Calculated properties

Q: What does G0W0@ωB97X-D3(BJ)//ωB97X-D3(BJ) give for gaseous AlMe2(nBu) (name: butyldimethylaluminium) (remark: not checked against measurements)?
A: The binding energy of occupied level 14 (counted from the highest, with levels of like energy grouped) is 23.1 eV and the binding energy of occupied level 15 (counted from the highest, with levels of like energy grouped) is 25.3 eV.